Simulation summary

YHfPt6 [P4/mmm], neutral Pt vacancy (next to 8 Pt and 4 Y), 32-atom cell by r2SCAN meta-GGA → density of states within about 0.4 eV of the Fermi level 0.466 states/eV per atom
BaMnP₂Se₈ [P3̄] by SevenNet-l3i5 (machine-learned potential) → bulk modulus 7 GPa
NbMo₂(001) surface [I4/mmm], 14.3 Å film by r2SCAN meta-GGA → mean distance to the nearest neighbour 2.700 Å, distance between the film's outermost nuclei 12.47 Å, shortest distance between two atoms 2.657 Å
β-YF3-type ytterbium fluoride(010) surface, 10.1 Å film by DFT (PBEsol) (remark: 4f levels left out) → theoretical smallest direct gap 6.917 eV
La₂PdAs(001) surface [Cmcm], 8.7 Å film by MACE-MPA-0 (machine-learned potential) → surface energy 0.94 J/m²
Ga₄AlN₂As₃ [R3m] by HSE06 hybrid DFT → density of states within about 0.2 eV of the Fermi level 0.056 states/eV per atom
GaAl₂Se₃ [C2/m] by MS0 → mean electron mass 0.57 electron masses
La₅Ga₂ [Ibam] by r2SCAN meta-GGA → theoretical band gap 0.00 eV
TiPd₂(001) surface [I4/mmm], 12.9 Å film by r2SCAN meta-GGA → surface energy 1.79 J/m²
NiAu4 [I4/m] by EAM (force field) → elastic constant C44 53.13 GPa, Poisson's ratio (Hill average) 0.406, longitudinal speed of sound in a polycrystal 3.461 km/s, transverse speed of sound in a polycrystal 1.375 km/s, elastic Debye temperature 184.5 K
CoPt₄Ni(110) surface [P4/mmm], 5.7 Å film by DFT (PBEsol) → work function 5.49 eV
Rh₂Pt [I4/mmm] by r2SCAN meta-GGA → lattice constant a 2.715 Å, lattice constant c 11.59 Å, density 15.58 g/cm³, mean distance to the nearest neighbour 2.674 Å, shortest distance between two atoms 2.653 Å